Computed values

(001) Tl2ReCl2Br4 surface in No. 12, 5.9 Å thin film by HSE06 (remark: not the ground state) → mean distance to the nearest neighbour 2.617 Å, distance between the film's outermost nuclei 2.946 Å, shortest distance between two atoms 2.353 Å
Zn2Ge3O8, (100)-oriented film, about 10 Å thick, orientation given in the ordered crystal's axes, with magnesium in place of the outermost zinc by PBEsol → mean distance to the nearest neighbour 1.887 Å, height between the outermost atoms 7.748 Å, distance from a replaced site to the nearest atom of the rest of the film 1.863 Å
(001) Ti2BN surface in No. 63, 4.5 Å thin film by r2SCAN → mean distance to the nearest neighbour 1.935 Å, distance between the film's outermost nuclei 3.177 Å, shortest distance between two atoms 1.745 Å
(100) Cu2InAlS4 surface in No. 121, 5.4 Å thin film by r2SCAN → mean distance to the nearest neighbour 2.261 Å, distance between the film's outermost nuclei 5.044 Å, shortest distance between two atoms 2.166 Å
(100) TaPd2 surface in No. 71, 4.3 Å thin film by r2SCAN → mean distance to the nearest neighbour 2.680 Å, distance between the film's outermost nuclei 2.788 Å, shortest distance between two atoms 2.519 Å
(010) La5IrGa2 surface in No. 55, 6.0 Å thin film by r2SCAN → mean distance to the nearest neighbour 2.924 Å, distance between the film's outermost nuclei 4.717 Å, shortest distance between two atoms 2.683 Å
Sc2Pt2Ga, (100)-oriented film, about 8 Å thick, orientation given in the ordered crystal's axes, with aluminum in place of the outermost gallium by PBEsol → mean distance to the nearest neighbour 2.601 Å, height between the outermost atoms 6.601 Å, distance from a replaced site to the nearest atom of the rest of the film 2.591 Å
(100) CoAu8 surface in No. 139, 13.0 Å thin film by r2SCAN (remark: not the ground state) → mean distance to the nearest neighbour 2.797 Å, distance between the film's outermost nuclei 11.54 Å, shortest distance between two atoms 2.711 Å
(001) Au5Zn2Al2 surface in No. 12, 5.2 Å thin film by r2SCAN → mean distance to the nearest neighbour 2.575 Å, distance between the film's outermost nuclei 3.128 Å, shortest distance between two atoms 2.523 Å
(110) Al2PSb surface in No. 122, 4.1 Å thin film by HSE06 → mean distance to the nearest neighbour 2.377 Å, distance between the film's outermost nuclei 2.986 Å, shortest distance between two atoms 2.291 Å
(110) Sc5Ir4Ga surface in No. 123, 9.1 Å thin film by r2SCAN → mean distance to the nearest neighbour 2.720 Å, distance between the film's outermost nuclei 7.086 Å, shortest distance between two atoms 2.623 Å
(001) ScNbGe surface in No. 139, 7.4 Å thin film by r2SCAN → mean distance to the nearest neighbour 2.779 Å, distance between the film's outermost nuclei 5.011 Å, shortest distance between two atoms 2.754 Å
(100) Zr3Ta2C5 surface in No. 12, 14.0 Å thin film by r2SCAN → mean distance to the nearest neighbour 2.182 Å, distance between the film's outermost nuclei 12.86 Å, shortest distance between two atoms 2.030 Å
(001) HfMoGe surface in No. 62, 4.1 Å thin film by r2SCAN → mean distance to the nearest neighbour 2.653 Å, distance between the film's outermost nuclei 2.619 Å, shortest distance between two atoms 2.587 Å
Heusler ScPd2In in Fm-3m, (110) surface, 4.6 Å film by r2SCAN → mean distance to the nearest neighbour 2.651 Å, distance between the film's outermost nuclei 2.551 Å, shortest distance between two atoms 2.598 Å
Ti2V2Mn in I4/mmm, (101) surface, 11.8 Å film by r2SCAN → mean distance to the nearest neighbour 2.430 Å, distance between the film's outermost nuclei 11.02 Å, shortest distance between two atoms 2.311 Å
(100) UOS surface in No. 129, 5.6 Å thin film by PBEsol → mean distance to the nearest neighbour 2.379 Å, distance between the film's outermost nuclei 5.286 Å, shortest distance between two atoms 2.108 Å
(110) NbPt2 surface in No. 71, 6.8 Å thin film by r2SCAN → mean distance to the nearest neighbour 2.678 Å, distance between the film's outermost nuclei 4.638 Å, shortest distance between two atoms 2.676 Å
(0001) Ag3Zn3In surface in No. 176, 7.0 Å thin film by r2SCAN → mean distance to the nearest neighbour 2.735 Å, distance between the film's outermost nuclei 5.218 Å, shortest distance between two atoms 2.700 Å
(101) Ti5CrRh4 surface in No. 123, 11.7 Å thin film by r2SCAN (remark: doubtful) → mean distance to the nearest neighbour 2.567 Å, distance between the film's outermost nuclei 11.60 Å, shortest distance between two atoms 2.484 Å
YAlCO in P63mc, (11-20) surface, 6.9 Å film by HSE06 → mean distance to the nearest neighbour 1.928 Å, distance between the film's outermost nuclei 5.134 Å, shortest distance between two atoms 1.727 Å
ScInSe2 in R3m, (11-20) surface, 5.7 Å film by HSE06 → mean distance to the nearest neighbour 2.638 Å, distance between the film's outermost nuclei 4.447 Å, shortest distance between two atoms 2.529 Å
(100) ScIn2AlN4 surface in No. 82, 9.6 Å thin film by r2SCAN → mean distance to the nearest neighbour 1.966 Å, distance between the film's outermost nuclei 9.069 Å, shortest distance between two atoms 1.796 Å
(110) TaPtZn2 surface in No. 99, 6.0 Å thin film by r2SCAN → mean distance to the nearest neighbour 2.624 Å, distance between the film's outermost nuclei 4.699 Å, shortest distance between two atoms 2.591 Å
(010) Y4AlCl5 surface in No. 12, 5.6 Å thin film by r2SCAN → mean distance to the nearest neighbour 2.737 Å, distance between the film's outermost nuclei 4.171 Å, shortest distance between two atoms 2.661 Å
(110) TiRuRhZn surface in No. 216, 4.3 Å thin film by r2SCAN → mean distance to the nearest neighbour 2.449 Å, distance between the film's outermost nuclei 2.485 Å, shortest distance between two atoms 2.383 Å
WMoSSe3 in No. 11, two-dimensional structure, number of layers: 2 by r2SCAN+D3(BJ) → mean distance to the nearest neighbour 2.464 Å, height between the outermost atoms 9.779 Å, mean spacing of the layers 6.438 Å
(010) LiMgInO3 surface in No. 44, 10.7 Å thin film by HSE06 → mean distance to the nearest neighbour 2.115 Å, distance between the film's outermost nuclei 8.774 Å, shortest distance between two atoms 2.055 Å
(11-20) Co4PdNi surface in No. 156, 3.8 Å thin film by PBEsol → mean distance to the nearest neighbour 2.339 Å, distance between the film's outermost nuclei 2.827 Å, shortest distance between two atoms 2.233 Å
(10-10) Sc2Pt3Sn surface in No. 164, 11.9 Å thin film by r2SCAN → mean distance to the nearest neighbour 2.712 Å, distance between the film's outermost nuclei 10.57 Å, shortest distance between two atoms 2.615 Å
Sc2CrC2 in C2/m, (001) surface, 16.5 Å film by r2SCAN → mean distance to the nearest neighbour 1.985 Å, distance between the film's outermost nuclei 15.33 Å, shortest distance between two atoms 1.769 Å
K2AlF6, (10-10)-oriented film, about 10 Å thick, orientation given in the ordered crystal's axes, with rubidium in place of the outermost potassium by PBEsol → mean distance to the nearest neighbour 2.018 Å, height between the outermost atoms 8.019 Å, distance from a replaced site to the nearest atom of the rest of the film 2.763 Å